Computed values

With r2SCAN+rVV10, we obtain for initially bare Ru(0001), after adsorbing 11.9 H per nm² (0.76 nm² cell) (remark: from a provisional projection) an avg. H-Ru ICOHP (fcc hollow, added H bonded to 3 Ru) of -1.60 eV and an average ICOBI(H–Ru) (added H at fcc site, bound to 3 Ru) of 0.23.
With r2SCAN+rVV10, we obtain for bare RuAl(110) following hydrogen adsorption, 4.0 × 10¹⁴ cm⁻² H added (1.00 nm^2 surface supercell) (remark: from a provisional projection; r2SCAN+rVV10's magnetism here may be an artefact) a mean H-Ru ICOHP for added H bonded to 2 Ru of -1.84 eV and an ICOBI-derived mean bond order of H–Ru bonds formed by added H having 2 Ru in the first coordination shell of 0.26.